Computed values

r2SCAN run on rhombohedral B1 N3 Zn3 (R3m) finished: magnetization M = 0.00 Bohr magnetons per atom
r2SCAN run on monoclinic O4 Tc1 Zr1 (P2/c) finished: magnetization M = 0.00 Bohr magnetons per atom
r²SCAN+rVV10 run on monoclinic Se6 Sn1 W2 (C2/m) finished: magnetization M = 0.00 Bohr magnetons per atom
r²SCAN+D4 run on trigonal Br2 C2 Ge1 (P-3m1) finished: magnetization M = 0.00 Bohr magnetons per atom
r2SCAN run on triclinic Ca1 Ga2 Te6 W1 (P1) finished: magnetization M = 0.00 Bohr magnetons per atom
r2SCAN run on orthorhombic Au2 Ba1 S4 Si1 (C2221) finished: magnetization M = 0.00 Bohr magnetons per atom
r2SCAN run on orthorhombic Au1 Ru1 Ta2 (Pmma) finished: magnetization M = 0.00 Bohr magnetons per atom
r²SCAN+U run on monoclinic Fe10 Ni7 O24 (C2/m) finished: magnetization M = 0.00 Bohr magnetons per atom
r²SCAN+rVV10 run on chalcopyrite GaSb0.5As0.5 finished: magnetization M = 0.00 Bohr magnetons per atom
r2SCAN run on Sr2TeO5 (C2/c) finished: magnetization M = 0.00 Bohr magnetons per atom
r²SCAN+U+rVV10 run on monoclinic Cl12 Ni2 Ru1 Zr1 (Pc) (remark: the magnetic order is undecided) finished: magnetization M = 0.12 Bohr magnetons per atom
r²SCAN+U run on hexagonal Fe4 O7 Sr1 (P63/m) finished: magnetization M = 0.00 Bohr magnetons per atom
rev-vdW-DF2 run on rhombohedral B1 F4 Hg1 (R-3m) finished: magnetization M = 0.00 Bohr magnetons per atom
r²SCAN+U+rVV10 run on monoclinic Bi2 O4 V1 (C2/c) finished: magnetization M = 0.00 Bohr magnetons per atom
r2SCAN run on rhombohedral Fe6 Ga1 Ir7 (R-3) finished: magnetization M = 0.00 Bohr magnetons per atom
r2SCAN run on hexagonal Ba1 F11 Fe1 Mn3 (P63) finished: magnetization M = 0.62 Bohr magnetons per atom
r2SCAN run on orthorhombic Ag2 Ba2 La1 (Pmma) (remark: the magnetic order is undecided) finished: magnetization M = 0.01 Bohr magnetons per atom
r²SCAN+rVV10 run on orthorhombic Ag1 As1 In1 O5 (Pnma) finished: magnetization M = 0.00 Bohr magnetons per atom
r2SCAN run on rhombohedral Al2 N4 W1 (R-3) finished: magnetization M = 0.00 Bohr magnetons per atom
r2SCAN run on Fe2Al5Ge3 (Pmma) finished: magnetization M = 0.00 Bohr magnetons per atom
HSE06 run on orthorhombic Cu1 La4 O11 Ti2 (Amm2) finished: magnetization M = 0.00 Bohr magnetons per atom
r2SCAN run on InMo3F12 (R-3) (remark: the magnetic order is undecided) finished: magnetization M = 0.19 Bohr magnetons per atom
r²SCAN+rVV10 run on tetragonal Cr1 Te2 Zn1 (I-42d) finished: magnetization M = 1.00 Bohr magnetons per atom
r2SCAN run on trigonal Cu1 Mn1 Na1 Se2 (P3m1) finished: magnetization M = 0.00 Bohr magnetons per atom